DFT results

Task: estimate the r²SCAN result for the P2PrRh2 (100) surface [P4/nmm] (outermost layer P2PrRh2, subsurface P2PrRh2).
Answer: mean in-plane tensile surface stress 2.4 N/m

Task: estimate the r²SCAN result for the (10-11) surface of Y10Ga3Sb3 [P-62m] (ending in half a plane of YGa over YSb).
Answer: mean in-plane tensile surface stress 0.4 N/m

Q: What does r²SCAN give for the (001) surface of LaPdAs2 [Cmcm] (ending in LaPdAs2 over LaPdAs2)?
A: The mean in-plane tensile surface stress is 0.4 N/m.

Task: estimate the r²SCAN+rVV10 result for Gd(NO<sub>3</sub>)(OH)<sub>2</sub>(100) surface [P2<sub>1</sub>] (outermost layer 2 O, subsurface H).
Answer: mean in-plane tensile surface stress 1.0 N/m